Compound  System  Method  Remark  Result
SiO2 on Si0.75Ge0.25(110) pseudomorphic to Si  Si dangling bond (backed by three Si, a centre of the Pb family) with N in place of the Si near the interface, located in Si0.75Ge0.25, interface 1 at a distance of 1.0 Å  TASK  one site in one model; one charge is only metastable; the same calculation in HSE06 missed its lab check  transition level above valence band of Si0.75Ge0.25 (0/-2) 1.41 eV
As on Si's site with added H near the interface of HfO2/SiO2 on Si0.75Ge0.25(001) strained to Si  3.1 Å into the Si0.75Ge0.25 from interface 1, the upper (001) face of Si0.75Ge0.25 against SiO2  HSE06  one site in one model; one charge is only metastable; the passivant doesn't stay bonded at the defect; this method missed its lab check  transition level above valence band of Si0.75Ge0.25 (+2/0) -0.08 eV; transition level above valence band of Si0.75Ge0.25 (+1/0) -0.19 eV